1. β-Ga2O3, Cl-on-O substitution neighboring a Zn-on-Ga substitution (Cl_O–Zn_Ga), charge +1, spin 1/2, on the Ga site with 4 O at a mean 1.84 Å and the O site with 3 Ga at a mean 1.91 Å, about C1 symmetry, nucleus: Ga with 6 O at 1.92 to 2.08 Å, 2.01 Å from the atom with the most spin: HSE06 CQ(⁶⁹Ga) 10.5 MHz, quadrupolar asymmetry parameter ηQ 0.70, spin density integrated over the atom's Voronoi cell -0.005 electrons, s-orbital spin population in the atom's PAW sphere -0.003 electrons, p-orbital spin population in the atom's PAW sphere -0.005 electrons
2. transition state 1 of the aqueous Si(OH)3-NH2 + HF reaction (Si-N cleavage, silicon nitride cluster model), 1 further explicit water, etchant at 1 mol/L, associative path; at this point: Si-F forms: B3LYP-D4/C-PCM length of the Si–N bond to the leaving group 1.829 Å, absolute value of the imaginary frequency 104 cm-1, silicon–fluorine separation along the forming bond 2.762 Å, bond angle between the attacking and departing groups 166 degrees
3. C in Fd-3m, substitutional Cr (Cr_C), charge -1, spin 1/2, about D2d symmetry, nucleus: C with 4 C at 1.50 to 1.56 Å, 2.57 Å from the atom with the most spin, mean of 8 alike: DD-PBE0 on HSE06 geometries isotropic ¹³C hyperfine coupling constant 4.35 MHz, ¹³C anisotropic hyperfine parameter b (A∥ = a + 2b) 1.35 MHz, spin density integrated over the atom's Voronoi cell 0.004 electrons
4. 4H-SiC(1-100)/SiO2 interface structure, Si atom (bonded to 3 C at 1.94 to 1.96 Å; 0.0 Å from the defect's centre; 0.2 Å into the 4H-SiC from the interface) at a Si dangling bond (backed by three C) (charge -1; 0.2 Å into the 4H-SiC from the interface) in a stack: PBEsol ΔSCF on HSE06 geometries (remark: atoms' shifts narrowly missed their lab check; one small model of the interface; the frozen core made Si's shifts 12% too large in test molecules) Si 2p XPS chemical shift from the mean binding energy in the defect-free 4H-SiC interior -2.10 eV, initial-state contribution to the Si 2p core-level shift relative to the mean line position inside defect-free 4H-SiC -1.97 eV, final-state contribution to the Si 2p core-level shift relative to the mean line inside defect-free 4H-SiC -0.13 eV
5. intermediate in the aqueous cleavage of the Si-N bond of Si(NH2)2(OH)-NHSiH3 (a cluster model of silicon nitride) by OH⁻, 2 further explicit waters, etchant at 1 mol/L, associative path; at this point: adduct: ωB97M-V/SMD//B3LYP-D4 Si-N WBO (bond to leaving group) 0.69, central Si atomic charge (IAO) 1.74 e, IAO charge q(N) of the leaving atom -1.19 e
6. adsorbate-free Pt (111) facet, N atom (in C6H18N3Si; bonded to 2 C and Si, and to Pt of the surface; one of 2 alike) of reacted SiH(NMe2)3 (split into C6H18N3Si (on Pt) and H (on Pt)), θ = 0.94 nm⁻²: r2SCAN+rVV10 (remark: other products may be lower) d_N-C 1.48 Å, d_N-Si 1.83 Å, r(N_ads–Pt_surf) 2.18 Å, vertical offset Δz from the highest non-H atom of the pre-adsorption surface 2.3 Å
7. amorphous In-Ga-Zn oxide (In:Ga:Zn = 2:1:3), Zn atom (bonded to 4 O; 3.82 Å from the defect) (the lower in coupling of 2 such) at interstitial H (charge +1; as a hydroxyl; nearest metals Ga at 2.4 Å, In at 2.5 Å, Zn at 2.6 Å, Zn at 2.7 Å and In at 3.2 Å): HSE06 on r2SCAN geometries (remark: such values missed their lab check; a learned potential made the glass; includes a lasting rearrangement of the glass) zinc-67 quadrupolar coupling C_Q -20.6 MHz
8. bare (110)-oriented Mo, band of the torsion of CH3 bonded to two Mo and Pt (mixed with the symmetric Mo-C stretch of CH3 bonded to two Mo and Pt; one mode per cell) at the reacting site after the step Pt(MeCp)Me3 → Pt(MeCp)Me2* + Me*, lateral cell size 1.1 nm²: rev-vdW-DF2 (remark: not checked against measurements; other bonds also changed, which the equation doesn't show; the product may have lower forms) IR intensity per cell with the field normal to the surface 0.1 km/mol